DFT results

crystal, space group, method, mean Bader basin volume (Ca) [Å³], mean Bader basin volume (In) [Å³], mean Bader basin volume (O) [Å³]
Ca6In2O, Fm-3m, r2SCAN, 16.9, 59.6, 16.2